First-principles data

V3CAs [Cmcm, No. 63], r²SCAN geometry, a < c < b setting | HSE06 + Boltzmann transport with a constant mean free path (remark: the same calculation in r2SCAN missed its lab check) | apparent carrier density 1/(e·abs(⟨RH⟩)) at 295 K 3.54 ×10²² cm⁻³ | Hall mobility μH at 295 K per nanometer of mean free path 1.35 cm2/V·s